DFT (r2SCAN) gives hexagonal SnFe3 (under +5.4% shear between [11-20] and [0001]) (remark: doubtful: two programs disagree under PBEsol) a shortest bond length from Fe to its first coordination sphere of 2.467 Å.